Calculated properties

When MoAl₂ (P2/m) is calculated with PET-MAD-S 1.6 (machine-learned potential), the volume per atom is 15 Å³ per atom.

When As₄SiS₈ (F4̄3m) (at p = 2 GPa) is calculated with PBEsol, the lowest zone-center optical phonon frequency (negative if imaginary) is 65.02 1/cm, the orientationally averaged electronic relative permittivity εr,∞ is 11.76, the directionally averaged long-wavelength refractive index is 3.429 and the optical anisotropy Δn (ne − no) is 0.000.

We ran HSE06 on stannic fluoride (SnF₄) (I4₁md) and found that its calculated lowest direct bandgap is 5.403 eV.

We ran HSE06 on WRu2Ga (P4/mmm) and found that its Debye temperature derived from elastic moduli is 414.5 K.